Computed values

rhombohedral Al7As3Sb4 (R3m) by HSE06 => calculated band gap 1.12 eV
orthorhombic ScPt2Pb (Cmcm) by r2SCAN => density 13.58 g/cm3, avg. NN distance rNN 2.808 angstrom, lattice parameter along the a axis 3.379 angstrom, cell length b 13.34 angstrom, lattice parameter c 6.969 angstrom, average nearest-neighbor distance at the 9-coordinate Pb site 3.083 angstrom
monoclinic copper indium diselenide (CuInSe2) (C2/m) by LDA => calculated band gap 0.00 eV; vs expt.: CuInSe2 (chalcopyrite, I-42d): band gap = 1.0 eV (direct)
orthorhombic Ga5N2P2As (Imm2), ε_[010] = -1%, uniaxial by HSE06 => calculated lowest direct band-gap energy E_dir 1.226 eV
monoclinic SrY2Te4 (P2/m) by HSE06 => average volume per atom 36.9 A^3/atom
monoclinic HgPbSSe (P2/m) by PBEsol => direction-averaged hole mass mh (harmonic mean) 0.665 m_0
cubic gallium (Ga) (Pa-3) by PBEsol (remark: doubtful) => average DOS within approximately ±0.2 eV of the Fermi level 0.371 states/eV per atom
Sc2Se2Te (R3m) by optPBE-vdW => average volume per atom 26.7 A^3/atom
rhombohedral In4SnSe8 (R3m), ε_[1-100] = -1.5%, uniaxial by PET-OMAD-S (machine-learned potential) => elastic strain energy 0.600 meV per atom, axial stress under uniaxial loading (tensile positive) -0.522 GPa
orthorhombic Sc2VAsO8 (Amm2), (001) plane strained biaxially by +0.75% by HSE06 => average volume per atom 13.2 A^3/atom
tetragonal Al2SbP (I-42d), pressurized to 2 GPa by HSE06 => calculated band gap 1.35 eV
orthorhombic CaMgTi2O6 (Pmn2_1) by HSE06 (remark: doubtful: it includes the strain energy of another functional's geometry) => E_f -3.16 eV atom⁻¹